| crystal | space group | method | remark | mixing energy relative to Cs₂MgBr₄ and Cs₂MgI₄ in the I4/mmm structure [meV per atom] |
|---|---|---|---|---|
| Cs₂MgIBr₃ | Immm | HISS | doubtful: it includes the strain energy of another functional's geometry | 28.49 |